At the r2SCAN+rVV10 level, antipolar orthorhombic Pbca ZrO₂ with a barium cation fraction of 6.25% and a compensating oxygen-vacancy concentration of 3.12% of O sites (+2% biaxial strain relative to the polar phase's (001) plane, lowest-energy orientation for this phase, one Zr₃₀Ba₂O₆₂ SQS cell) shows a Ba effective coordination number of 7.1, an average bond length lav of Ba of 2.656 Å, a Zr effective coordination number of 6.5, an average bond length lav of Zr of 2.149 Å, an O effective coordination number of 3.2 and an average bond length lav of O of 2.148 Å.